compound & space group & system & theory & remark & isotropic ²⁹Si hyperfine coupling a [MHz] & axial ²⁹Si hyperfine coupling b (A∥ = a + 2b) [MHz] \\
\hline
diamond cubic Si & Fd-3m & C on Si's site next to Pt on Si's site, charge -1, spin 1/2, about Cs symmetry, nucleus: Si with 4 Si at 2.35 to 2.37 Å, 5.96 Å from the atom with the most spin, mean of 2 alike & DD-PBE0 on HSE06 geometries & the isotropic part lacks core polarization & -25.3 & -2.05 \\